crystal & method & remark & migration barrier of the pair of substitutional Rh and a vacancy on Ru sites [eV] \\
\hline
Rh diffusion in bulk hcp Ru & RPBE & the same calculation in r2SCAN missed its lab check & 2.20 \\